diamond cubic Si in Fd-3m, Ir on Si's site, net spin 1 μB at charge 0 and 0 μB at charge -1; DD-r2SCAN; generalized coordinate change ΔQ, charge states 0/-1 2.12 amu^½ Å; maximum displacement of any atom between the q = 0 and q = -1 geometries 0.11 Å
an O vacancy near the interface of ZrO2/SiO2 on Si(001), 0.1 Å into the amorphous ZrO2 from interface 3, the second interface of SiO2 with ZrO2, at a site bonded to 1 Si + 2 Zr; HSE06 (remark: one site in one model; a metastable level; a lower structure may be missing; this method missed its lab check); offset ΔQ of the potential energy minima in the configuration coordinate diagram, +2/+1 3.6 amu^½ Å
tetragonal SrTiO3 in I4/mcm, Mg at the Ti position, spin magnetic moments of 0 and 1 μB in charge states 0 and -1, respectively, metastable in charge state -1; HSE06 (remark: one charge is never the lowest (negative U); depends on the cell's size; may include a distortion of the host itself); generalized coordinate change ΔQ, charge states 0/-1 5.69 amu^½ Å; maximum displacement of any atom between the q = 0 and q = -1 geometries 0.95 Å
cubic BN, B vacancy, spin-polarized, total moment 1 μB at charge state -2 and 0 μB at charge state -3; HISS; generalized coordinate change ΔQ, charge states -2/-3 0.55 amu^½ Å; maximum displacement of any atom between the q = -2 and q = -3 geometries 0.07 Å
interstitial H near the interface of Al2O3 on Si(001), 0.8 Å into the Si from interface 1, the upper (001) face of Si against Al2O3, bonded to 1 O at charge +1, bonded to 1 Si at charge -1; HSE06 (remark: one site in one model; a metastable level; its rebonding leaves an atom further out short of a bond; this method missed its lab check; includes rebonding); offset ΔQ of the potential energy minima in the configuration coordinate diagram, 0/-1 7.0 amu^½ Å
sapphire (Al2O3), Pt at the Al position, spin-polarized, total moment 1 μB at charge state 0 and 2 μB at charge state -1; HSE06; generalized coordinate change ΔQ, charge states 0/-1 2.22 amu^½ Å; maximum displacement of any atom between the q = 0 and q = -1 geometries 0.15 Å
Si monovacancy near the interface between Si4O5N2 and Si(001), 0.6 Å into the Si from interface 2, at a site bonded to 2 O + 2 Si; HSE06 (remark: one site in one model; a nearby site is lower; a lower state of another sort isn't counted; the defect moves or rebonds away from this site; includes a wider rearrangement of the stack; its rebonding leaves an atom further out short of a bond; this method missed its lab check; includes rebonding); offset ΔQ of the potential energy minima in the configuration coordinate diagram, 0/-2 19.8 amu^½ Å
wurtzite AlN, Ir at the Al position, spin magnetic moments of 2 and 1 μB in charge states -2 and -3, respectively, metastable in charge state -3; HSE06; generalized coordinate change ΔQ, charge states -2/-3 3.49 amu^½ Å; maximum displacement of any atom between the q = -2 and q = -3 geometries 0.22 Å